Calculated properties

With DFT-PBEsol, we obtain for NaRuF6 (R-3) (remark: doubtful: it relaxed to a cell whose proportions differ from the given one's by over 8%) a lowest zone-center optical phonon frequency (negative if imaginary) of 41.64 1/cm.
With DFT-r2SCAN, we obtain for MgZnCuInS4 (I-4) (+2.25% shear strain between [001] and [110]) a lowest zone-center optical phonon frequency (negative if imaginary) of 84.92 1/cm, an average electronic part of the relative permittivity of 5.960 and a long-wavelength refractive index n_∞ averaged over polarisation directions of 2.441.
Calculations on α-CdSO4 (Pmn21) with PET-OMAD-S (machine-learned potential) yield a lowest zone-center optical phonon frequency (negative if imaginary) of 63.92 1/cm.
With DFT-r2SCAN, we obtain for BaTa2O6 (P-31m) (-3% equibiaxial strain in (11-20)) a lowest zone-center optical phonon frequency (negative if imaginary) of 27.07 1/cm, an average electronic part of the relative permittivity of 3.782 and a long-wavelength refractive index n_∞ averaged over polarisation directions of 1.945.
Calculations on Nb4GaSi (I422) (on the lattice of Zr4GaSi) with DFT-HSE06 yield a lowest zone-center optical phonon frequency (negative if imaginary) of 84.71 1/cm.
With DFT-r2SCAN, we obtain for Cs2YbCl4 (I4/mmm) a lowest zone-center optical phonon frequency (negative if imaginary) of 38.52 1/cm.
With DFT (LDA), we obtain for Zr4TiIn (P4/mmm) a lowest zone-center optical phonon frequency (negative if imaginary) of 53.53 1/cm.
Calculations on rhombohedral Ca3SiO5 (-3.6% equibiaxial strain in (10-10)) with DFT-PBEsol yield a lowest zone-center optical phonon frequency (negative if imaginary) of 26.45 1/cm.
With DFT-r2SCAN, we obtain for ScGe (Cmcm) (+1.6% biaxial strain in the (001) plane, other dimensions held) a lowest zone-center optical phonon frequency (negative if imaginary) of 109.5 1/cm.
With DFT-r2SCAN, we obtain for L12 TiPt3 (under 4 GPa pressure) a lowest zone-center optical phonon frequency (negative if imaginary) of 105.3 1/cm.
Calculations on Ca3IrC4 (C2/m) with DFT-r2SCAN yield a lowest zone-center optical phonon frequency (negative if imaginary) of 98.40 1/cm.
Calculations on HfZrS2Te2 (P3m1) with optPBE-vdW yield a lowest zone-center optical phonon frequency (negative if imaginary) of 14.05 1/cm.